Task: estimate the TPSS result for trigonal Ta3Nb2VN6 (space group #157) (remark: doubtful: it includes the strain energy of another functional's geometry).
Answer: ΔH_mix relative to TaNbN2 (P31m) and TaVN2 (P31m) -2.308 meV/atom